[DFT-r2SCAN] tetragonal Nb5Ge3 (100), Nb termination above Ge: electron work function = 3.34 eV
[DFT-r2SCAN] Sr3FeRhO7 (I4mm), (103) surface, ending in O over O: electron work function = 5.39 eV
[DFT-r2SCAN] Hg (P6/mmm), (0001) surface, ending in Hg over 2 Hg: electron work function = 4.31 eV [measured: Hg (solid): work function 4.49 eV (bulk, stated for liquid or solid)]
[DFT-r2SCAN] β-NiS (11-20), S termination above Ni: electron work function = 5.59 eV